{"formula": "LaHBr2", "sg": "P63/mmc", "xc": "r²SCAN+rVV10", "calculated least direct gap [eV]": 4.19}
{"formula": "lithium calcium thorium selenide Li2CaThSe4", "sg": "Pm, #6", "xc": "HSE06", "calculated least direct gap [eV]": 2.97}
{"formula": "cubic Ag2O", "sg": "Pn-3m", "xc": "PBE", "magnetic moment [μB per atom]": 0.00}
{"formula": "Ca2BeSi2", "sg": "Cmcm", "xc": "r²SCAN", "density [g/cm³]": 2.30, "energy above competing phases [meV/atom]": 20, "cohesive energy [eV/atom]": 3.93, "states at Fermi level [per eV per atom]": 0.17}
{"formula": "thorium rhenium silicide Th2Re5Si5", "sg": "Amm2, #38", "xc": "r²SCAN", "magnetic moment [μB per atom]": 0.00}
{"formula": "zinc beryllium sulfide ZnBeS2", "sg": "P4_12_12, #92", "xc": "PBE", "formation energy [eV per atom]": -0.89}
{"formula": "Ca4VO5", "sg": "R-3m", "xc": "r²SCAN+U+rVV10", "largest atomic moment [μB]": 2.22, "magnetisation [T]": 0.00, "lead of parallel spins over the best other order [meV per magnetic atom]": -188}
{"formula": "Pd2Al intermetallic", "sg": "Pnma, #62", "xc": "PBE", "density [g/cm³]": 9.02, "energy above competing phases [meV/atom]": -28, "cohesive energy [eV/atom]": 4.44, "states at Fermi level [per eV per atom]": 0.41, "experimental value": "density = 9.339 g/cm³ (X-ray)"}
{"formula": "lithium yttrium chloride LiYCl4", "sg": "I4_1/a, #88", "xc": "r²SCANh", "volume [Å³ per atom]": 22.5}
{"formula": "sodium neodymium sulfide NaNdS2", "sg": "R-3m, #166", "xc": "r²SCAN+rVV10", "formation energy [eV per atom]": -2.10}
{"formula": "NaBaAs", "sg": "P63/mmc", "xc": "HSE06", "formation energy [eV per atom]": -0.94}
{"formula": "zinc-blende manganese sulfide", "case": "transition: Néel", "xc": "r²SCAN+rVV10 fit to orders, Monte Carlo", "Néel temperature by the fit to orders [K]": 197, "experimental value": "Néel temperature = 100 K (β, zincblende)"}